{"compound": "orthorhombic strontium manganese sulfide (SrMn2S4)", "space_group": "Fdd2", "method": "r2SCAN", "rms displacement along one axis at 298 K (Sr) [Å]": 0.113, "rms displacement along one axis at 298 K (Mn) [Å]": 0.104, "rms displacement along one axis at 298 K (S) [Å]": 0.109}
{"compound": "orthorhombic intermetallic RuGa2", "space_group": "Fddd", "method": "r2SCAN", "rms displacement along one axis at 298 K (Ru) [Å]": 0.057, "rms displacement along one axis at 298 K (Ga) [Å]": 0.072}
{"compound": "Zn2PtO4", "space_group": "Imma", "method": "r2SCAN", "rms displacement along one axis at 298 K (Zn) [Å]": 0.079, "rms displacement along one axis at 298 K (Pt) [Å]": 0.054, "rms displacement along one axis at 298 K (O) [Å]": 0.074}
{"compound": "CuAuGa2O4", "space_group": "P-6m2", "method": "r2SCAN", "rms displacement along one axis at 298 K (Cu) [Å]": 0.099, "rms displacement along one axis at 298 K (Au) [Å]": 0.073, "rms displacement along one axis at 298 K (Ga) [Å]": 0.064, "rms displacement along one axis at 298 K (O) [Å]": 0.069}
{"compound": "hexagonal Ba5Re3O15Cl", "space_group": "P63cm", "method": "r2SCAN", "rms displacement along one axis at 298 K (Ba) [Å]": 0.100, "rms displacement along one axis at 298 K (Re) [Å]": 0.086, "rms displacement along one axis at 298 K (O) [Å]": 0.120, "rms displacement along one axis at 298 K (Cl) [Å]": 0.150}
{"compound": "trigonal Sr2TeI2", "space_group": "P-3m1", "method": "r2SCAN+rVV10", "rms displacement along one axis at 298 K (Sr) [Å]": 0.140, "rms displacement along one axis at 298 K (Te) [Å]": 0.128, "rms displacement along one axis at 298 K (I) [Å]": 0.152}
{"compound": "trigonal calcium aluminum selenide (Ca2Al2Se5)", "space_group": "P-3m1", "method": "r2SCAN+rVV10", "rms displacement along one axis at 298 K (Ca) [Å]": 0.104, "rms displacement along one axis at 298 K (Al) [Å]": 0.104, "rms displacement along one axis at 298 K (Se) [Å]": 0.104}
{"compound": "monoclinic La5O2NS4", "space_group": "C2/m", "method": "r2SCAN", "rms displacement along one axis at 298 K (La) [Å]": 0.078, "rms displacement along one axis at 298 K (O) [Å]": 0.089, "rms displacement along one axis at 298 K (N) [Å]": 0.088, "rms displacement along one axis at 298 K (S) [Å]": 0.091}
{"compound": "rhombohedral CuGePS", "space_group": "R3m", "method": "r2SCAN", "rms displacement along one axis at 298 K (Cu) [Å]": 0.108, "rms displacement along one axis at 298 K (Ge) [Å]": 0.080, "rms displacement along one axis at 298 K (P) [Å]": 0.080, "rms displacement along one axis at 298 K (S) [Å]": 0.090}
{"compound": "cubic intermetallic ZrNi4Zn", "space_group": "F-43m", "method": "r2SCAN", "rms displacement along one axis at 298 K (Zr) [Å]": 0.071, "rms displacement along one axis at 298 K (Ni) [Å]": 0.077, "rms displacement along one axis at 298 K (Zn) [Å]": 0.090}
{"compound": "orthorhombic ordered W0.5Mo0.5", "space_group": "Cmmm", "method": "r2SCAN", "rms displacement along one axis at 298 K (W) [Å]": 0.047, "rms displacement along one axis at 298 K (Mo) [Å]": 0.049}
{"compound": "cubic copper iron chromium selenide (CuFeCr4Se8)", "space_group": "F-43m", "method": "r2SCAN", "rms displacement along one axis at 298 K (Cu) [Å]": 0.102, "rms displacement along one axis at 298 K (Fe) [Å]": 0.086, "rms displacement along one axis at 298 K (Cr) [Å]": 0.082, "rms displacement along one axis at 298 K (Se) [Å]": 0.084}
{"compound": "CaYbH2Cl2", "space_group": "P4mm", "method": "r2SCAN", "rms displacement along one axis at 298 K (Ca) [Å]": 0.098, "rms displacement along one axis at 298 K (Yb) [Å]": 0.095, "rms displacement along one axis at 298 K (H) [Å]": 0.149, "rms displacement along one axis at 298 K (Cl) [Å]": 0.104}
{"compound": "B2 ScIr", "space_group": "Pm-3m", "method": "r2SCAN", "rms displacement along one axis at 298 K (Sc) [Å]": 0.064, "rms displacement along one axis at 298 K (Ir) [Å]": 0.061}
{"compound": "monoclinic BaSrSiS4", "space_group": "P21/m", "method": "r2SCAN+rVV10", "rms displacement along one axis at 298 K (Ba) [Å]": 0.116, "rms displacement along one axis at 298 K (Sr) [Å]": 0.128, "rms displacement along one axis at 298 K (Si) [Å]": 0.102, "rms displacement along one axis at 298 K (S) [Å]": 0.127}
{"compound": "orthorhombic intermetallic MnAl6", "space_group": "Cmcm", "method": "r2SCAN", "rms displacement along one axis at 298 K (Mn) [Å]": 0.062, "rms displacement along one axis at 298 K (Al) [Å]": 0.094}
{"compound": "trigonal Gd2GeI2", "space_group": "P-3m1", "method": "r2SCAN+rVV10", "rms displacement along one axis at 298 K (Gd) [Å]": 0.094, "rms displacement along one axis at 298 K (Ge) [Å]": 0.091, "rms displacement along one axis at 298 K (I) [Å]": 0.114}
{"compound": "orthorhombic molybdenum digermanide", "space_group": "Pnma", "method": "r2SCAN", "rms displacement along one axis at 298 K (Mo) [Å]": 0.050, "rms displacement along one axis at 298 K (Ge) [Å]": 0.062}
{"compound": "monoclinic zirconium titanium molybdenum oxide (ZrTiMoO6)", "space_group": "Pc", "method": "r2SCAN+U", "rms displacement along one axis at 298 K (Zr) [Å]": 0.069, "rms displacement along one axis at 298 K (Ti) [Å]": 0.068, "rms displacement along one axis at 298 K (Mo) [Å]": 0.057, "rms displacement along one axis at 298 K (O) [Å]": 0.075}
{"compound": "KFeH4P4O14", "space_group": "P-1", "method": "r2SCAN+U+rVV10", "rms displacement along one axis at 298 K (K) [Å]": 0.142, "rms displacement along one axis at 298 K (Fe) [Å]": 0.086, "rms displacement along one axis at 298 K (H) [Å]": 0.155, "rms displacement along one axis at 298 K (P) [Å]": 0.089, "rms displacement along one axis at 298 K (O) [Å]": 0.116}
{"compound": "BiGeTe3", "space_group": "P-31m", "method": "r2SCAN+rVV10", "rms displacement along one axis at 298 K (Bi) [Å]": 0.141, "rms displacement along one axis at 298 K (Ge) [Å]": 0.126, "rms displacement along one axis at 298 K (Te) [Å]": 0.134}
{"compound": "rhombohedral strontium nickel vanadium oxide (SrNi2V2O8)", "space_group": "R-3", "method": "r2SCAN+U", "rms displacement along one axis at 298 K (Sr) [Å]": 0.131, "rms displacement along one axis at 298 K (Ni) [Å]": 0.075, "rms displacement along one axis at 298 K (V) [Å]": 0.070, "rms displacement along one axis at 298 K (O) [Å]": 0.096}
{"compound": "cubic cerium ruthenium arsenide (CeRu4As12)", "space_group": "Im-3", "method": "r2SCAN", "rms displacement along one axis at 298 K (Ce) [Å]": 0.110, "rms displacement along one axis at 298 K (Ru) [Å]": 0.054, "rms displacement along one axis at 298 K (As) [Å]": 0.064}
{"compound": "rhombohedral intermetallic YbCuAl2", "space_group": "R-3m", "method": "r2SCAN", "rms displacement along one axis at 298 K (Yb) [Å]": 0.083, "rms displacement along one axis at 298 K (Cu) [Å]": 0.103, "rms displacement along one axis at 298 K (Al) [Å]": 0.084}
{"compound": "tetragonal Ba4In2Se2S5", "space_group": "P4/mbm", "method": "r2SCAN+rVV10", "rms displacement along one axis at 298 K (Ba) [Å]": 0.109, "rms displacement along one axis at 298 K (In) [Å]": 0.106, "rms displacement along one axis at 298 K (Se) [Å]": 0.121, "rms displacement along one axis at 298 K (S) [Å]": 0.111}
{"compound": "hexagonal tungsten nitride (W5N6)", "space_group": "P63/mcm", "method": "r2SCAN", "rms displacement along one axis at 298 K (W) [Å]": 0.039, "rms displacement along one axis at 298 K (N) [Å]": 0.054}
{"compound": "monoclinic nickel titanium sulfide (NiTi4S8)", "space_group": "C2/m", "method": "r2SCAN", "rms displacement along one axis at 298 K (Ni) [Å]": 0.095, "rms displacement along one axis at 298 K (Ti) [Å]": 0.087, "rms displacement along one axis at 298 K (S) [Å]": 0.079}
{"compound": "cubic sodium platinum hydride (Na2PtH6)", "space_group": "Fm-3m", "method": "r2SCAN", "rms displacement along one axis at 298 K (Na) [Å]": 0.143, "rms displacement along one axis at 298 K (Pt) [Å]": 0.105, "rms displacement along one axis at 298 K (H) [Å]": 0.188}
{"compound": "hexagonal intermetallic Gd5Pb3", "space_group": "P63/mcm", "method": "r2SCAN", "rms displacement along one axis at 298 K (Gd) [Å]": 0.101, "rms displacement along one axis at 298 K (Pb) [Å]": 0.095}
{"compound": "rhombohedral yttrium rhodium oxide (Y3RhO6)", "space_group": "R-3", "method": "r2SCAN", "rms displacement along one axis at 298 K (Y) [Å]": 0.067, "rms displacement along one axis at 298 K (Rh) [Å]": 0.057, "rms displacement along one axis at 298 K (O) [Å]": 0.078}
{"compound": "BaGa2As2", "space_group": "P21/c", "method": "r2SCAN+rVV10", "rms displacement along one axis at 298 K (Ba) [Å]": 0.113, "rms displacement along one axis at 298 K (Ga) [Å]": 0.100, "rms displacement along one axis at 298 K (As) [Å]": 0.098}
{"compound": "Pt(NO3)2", "space_group": "P21/c", "method": "r2SCAN+rVV10", "rms displacement along one axis at 298 K (Pt) [Å]": 0.093, "rms displacement along one axis at 298 K (N) [Å]": 0.103, "rms displacement along one axis at 298 K (O) [Å]": 0.122}